At the SevenNet-l3i5+D3(BJ) (machine-learned potential) level, Cl5 Cs1 K1 Ni1 (Imm2) shows an average volume per atom of 30 Å³ per atom.
At the hybrid DFT (HSE06) level, DyPd2Pb (Fm-3m) shows a density of states within about 0.4 eV of the Fermi energy of 1.232 states/eV per atom, a spin polarization P close to the Fermi level of -69.34 % and a largest local magnetic moment (spin contribution) of 5.029 Bohr magnetons.